Within r²SCAN+rVV10, the manganese gold niobium sulfide MnAuNbS4 (Imma, orthorhombic) is found to have a formation energy of -0.78 eV atom⁻¹.
the iron molybdenum oxide Fe3MoO6 (P-1, triclinic) was studied in r²SCAN+U, where its formation energy equals -1.74 eV atom⁻¹.
Within r²SCAN+U, the magnesium cobalt manganese oxide MgCo2MnO4 (Pm, monoclinic) is found to have a formation energy of -1.83 eV atom⁻¹.
the ruthenium iridium oxide Ru2IrO5 (Pm, monoclinic) was studied in r2SCAN meta-GGA, where its formation energy equals -1.02 eV atom⁻¹.
MnFe4 (Fmmm) was studied in r2SCAN meta-GGA, where its formation energy equals 0.09 eV atom⁻¹.
Within r2SCAN meta-GGA, the silver aluminum germanide Ag3AlGe2 (P3, trigonal) is found to have a formation energy of 0.05 eV atom⁻¹.
La2CuIn intermetallic (Fm-3m, cubic) was studied in GGA-PBEsol, where its formation energy equals -0.23 eV atom⁻¹.
Within r²SCAN+rVV10, La3GaP4 (R-3m) is found to have a formation energy of -1.26 eV atom⁻¹.
Within r²SCAN+rVV10, B2SeS2 (P-4m2) is found to have a formation energy of -0.16 eV atom⁻¹.
Within r2SCAN meta-GGA, the thallium palladium titanium oxide TlPd2TiO5 (Imma, orthorhombic) is found to have a formation energy of -1.49 eV atom⁻¹.
the cesium potassium lithium antimonide CsKLiSb (P-3m1, trigonal) was studied in HSEsol, where its formation energy equals -0.52 eV atom⁻¹.
Within r²SCAN+rVV10, Au3SbSe4 (P-1) is found to have a formation energy of -0.13 eV atom⁻¹.
the copper manganese titanium oxide Cu2MnTiO6 (P2/m, monoclinic) was studied in r²SCAN+U, where its formation energy equals -1.85 eV atom⁻¹.
Within r²SCAN+U, the manganese gold fluoride MnAuF3 (P2_1/c, monoclinic) is found to have a formation energy of -2.18 eV atom⁻¹.
Cu3 Ga3 In2 P2 S6 (I-42m, tetragonal) was studied in r²SCAN+rVV10, where its formation energy equals -0.60 eV atom⁻¹.
Within r2SCAN meta-GGA, Mg2Ti3 intermetallic (P4/nmm, tetragonal) is found to have a formation energy of 0.03 eV atom⁻¹.